Simulation summary

Task: estimate the DFT-r2SCAN result for Mg₄NbBiN₆ (No. 8) (remark: doubtful).
Answer: directionally averaged hole effective mass (harmonic mean) 2.327 m₀